| compound | symmetry | case | theory | result |
|---|---|---|---|---|
| NaZn2GaO4 | I-42m | +1% isotropic strain within the (110) plane | PBEsol+U | E_strain 1.091 meV per atom; average in-plane stress (σxx + σyy)/2 (tensile > 0) 1.713 GPa |
| HfMoGe | Pnma | +0.5% isotropic strain within the (010) plane | SevenNet-0 (machine-learned potential) | E_strain 0.260 meV per atom; average in-plane stress (σxx + σyy)/2 (tensile > 0) 0.480 GPa |
| InGaZnO4 | R3m | +2% isotropic strain within the (0001) plane | optPBE-vdW | E_strain 6.906 meV per atom; average in-plane stress (σxx + σyy)/2 (tensile > 0) 4.512 GPa |
| hexagonal WSi2 | P6222 | +1.6% uniaxial strain along [11-20] | PBEsol | E_strain 4.042 meV per atom; uniaxial stress (tension positive) 5.989 GPa |
| Ru2Cu2Zn3Cd | Fmmm | +1% biaxial strain in the (001) plane | SevenNet-0 (machine-learned potential) | E_strain 1.292 meV per atom; average in-plane stress (σxx + σyy)/2 (tensile > 0) 1.402 GPa |
| ZrRhBi | F-43m | +2% isotropic strain within the (001) plane | optB88-vdW | E_strain 10.71 meV per atom; average in-plane stress (σxx + σyy)/2 (tensile > 0) 3.800 GPa |
| ZrSn2S5Se | P3m1 | +0.8% biaxial strain in the (0001) plane | PET-OMat-S+D3(BJ) (machine-learned potential) | E_strain 1.348 meV per atom; average in-plane stress (σxx + σyy)/2 (tensile > 0) 1.176 GPa |
| Y2C3N6 | C2/m | -4.5% isotropic strain within the (001) plane | PET-OMAD-S (machine-learned potential) | E_strain 27.22 meV per atom; average in-plane stress (σxx + σyy)/2 (tensile > 0) -8.373 GPa |
| pyroxene-type BiGaO3 | - | -0.75% isotropic strain within the (010) plane | PET-OMAD-S (machine-learned potential) | E_strain 0.540 meV per atom; average in-plane stress (σxx + σyy)/2 (tensile > 0) -0.855 GPa |
| Cu3N | Pm-3m | +2.4% biaxial strain in the (110) plane | rev-vdW-DF2 | E_strain 7.852 meV per atom; average in-plane stress (σxx + σyy)/2 (tensile > 0) 3.572 GPa |
| Mg3V2O8 | Cmce | -0.5% isotropic strain within the (001) plane | r²SCAN | E_strain 0.406 meV per atom; average in-plane stress (σxx + σyy)/2 (tensile > 0) -1.189 GPa |
| Sn3MgO4 | Amm2 | +1.5% shear strain between [010] and [100] | r2SCAN+rVV10 | E_strain 1.116 meV per atom; shearing stress 1.395 GPa |
| gamma-TiCu | P4/nmm | -1.2% biaxial strain in the (100) plane | PET-OMAD-S (machine-learned potential) | E_strain 1.576 meV per atom; average in-plane stress (σxx + σyy)/2 (tensile > 0) -1.618 GPa |
| LaGeN2F | Cmcm | uniaxial strain ε = -1.6% along [100] | r²SCAN | E_strain 1.542 meV per atom; uniaxial stress (tension positive) -1.948 GPa |
| ordered Sn0.25Ge0.625Si0.125 | P3m1 | uniaxially strained by +3% along [0001], zero transverse strain | PET-OMat-S (machine-learned potential) | E_strain 7.994 meV per atom; uniaxial stress (tension positive) 3.146 GPa |
| TaRhSn | F-43m | +3% isotropic strain within the (001) plane | PBEsol | E_strain 27.73 meV per atom; average in-plane stress (σxx + σyy)/2 (tensile > 0) 7.686 GPa |
| RbInO2 | R-3m | uniaxial strain ε = -1.5% along [0001] | SevenNet-0 (machine-learned potential) | E_strain 1.513 meV per atom; uniaxial stress (tension positive) -1.991 GPa |
| CdHgS2 | P3m1 | +2.4% biaxial strain in the (0001) plane | Stillinger-Weber (force field) | E_strain 10.90 meV per atom; average in-plane stress (σxx + σyy)/2 (tensile > 0) 2.839 GPa |
| SnGe4Se4Te | R3m | -1.5% biaxial strain in the (0001) plane | SevenNet-l3i5 (machine-learned potential) | E_strain 2.224 meV per atom; average in-plane stress (σxx + σyy)/2 (tensile > 0) -0.919 GPa |
| ordered W0.5Mo0.5S2 | P-6m2 | uniaxial strain ε = -2% along [11-20] | rev-vdW-DF2 | E_strain 5.215 meV per atom; uniaxial stress (tension positive) -4.732 GPa |
| AlBN2 | P-4m2 | +2% isotropic strain within the (001) plane | r²SCAN | E_strain 9.841 meV per atom; average in-plane stress (σxx + σyy)/2 (tensile > 0) 9.954 GPa |
| Mg2ScPd2 | C2/m | uniaxially strained by +1.6% along [001], zero transverse strain | HSE06 | E_strain 1.842 meV per atom; uniaxial stress (tension positive) 1.722 GPa |
| Ga2Al2As3Sb | C2 | -3% biaxial strain in (001), no Poisson relaxation | r²SCAN | E_strain 23.97 meV per atom; average in-plane stress (σxx + σyy)/2 (tensile > 0) -5.609 GPa |
| Mg2Zn3S3Te2 | R3m | uniaxial strain ε = -1% along [1-100] | PBEsol | E_strain 0.485 meV per atom; uniaxial stress (tension positive) -0.646 GPa |
| ordered Sn0.25Si0.75 | Cm | -1.5% isotropic strain within the (001) plane | SevenNet-0 (machine-learned potential) | E_strain 3.786 meV per atom; average in-plane stress (σxx + σyy)/2 (tensile > 0) -1.749 GPa |
| Si2S3O | C2 | +1% biaxial strain in the (010) plane | PBEsol | E_strain 1.027 meV per atom; average in-plane stress (σxx + σyy)/2 (tensile > 0) 0.803 GPa |
| monoclinic ZnMoO4 | - | uniaxial strain ε = +3% along [001] | r2SCAN+D3(BJ)-ATM | E_strain 5.948 meV per atom; uniaxial stress (tension positive) 5.895 GPa |
| zinc-blende ZnSe | F-43m | uniaxially strained by +3% along [111], zero transverse strain | PBEsol+U | E_strain 5.941 meV per atom; uniaxial stress (tension positive) 3.320 GPa |
| chalcopyrite CuInS2 | - | +1.5% isotropic strain within the (001) plane | SOGGA | E_strain 1.888 meV per atom; average in-plane stress (σxx + σyy)/2 (tensile > 0) 1.015 GPa |
| In4GaAs4Sb | I-4m2 | +1.5% biaxial strain in the (001) plane | PET-OMAD-S (machine-learned potential) | E_strain 2.470 meV per atom; average in-plane stress (σxx + σyy)/2 (tensile > 0) 0.905 GPa |
| Al2GeTe | I-42d | +2.25% [100]/[001] shear strain | PBEsol | E_strain 1.533 meV per atom; shearing stress 0.822 GPa |
| AgSeO3 | P21/m | +4.5% biaxial strain in (001), no Poisson relaxation | MACE-MPA-0 (machine-learned potential) | E_strain 18.25 meV per atom; average in-plane stress (σxx + σyy)/2 (tensile > 0) 3.965 GPa |